At the r2SCAN level, Zr5Ru6Al (Immm, orthorhombic) shows a Zr 4d projected DOS at the Fermi level (states/eV per Zr atom) of 0.17, a Ru 4d projected DOS at the Fermi level (states/eV per Ru atom) of 0.15 and an Al 3p projected DOS at the Fermi level (states/eV per Al atom) of 0.17.
According to r2SCAN, Sc4NiIr2Zn (R-3m) has an ε_2^inter(0.5 eV) of 72, an ε_2^inter(0.75 eV) of 54, an ε_2^inter(1 eV) of 33, an ε_2^inter(1.25 eV) of 17, an ε_2^inter(1.5 eV) of 14 and an ε_2^inter(2 eV) of 8.8.